| Formula | System | Functional | Remark | Minimum bond distance r_min(Si–Ni) [Å] | Longest Si–Ni bond length [Å] | Si–O bond length to the adsorbate [Å] |
|---|---|---|---|---|---|---|
| clean (010)-oriented NiSi surface (Pnma convention, b shorter than a and c) | surface Si atom (bonded to 4 Ni, and to O of the adsorbate; 0.2 Å above the adsorbate-free surface's top heavy atom) beside intact adsorbed Co(CO)3(NO), coverage = 0.89/nm2 | r2SCAN+rVV10 | the thin slab distorts; the surface is metastable, as it has a lower form; partly dissociated, with a bond stretched by over 18%; a bond of the surface opens | 2.24 | 2.63 | 1.71 |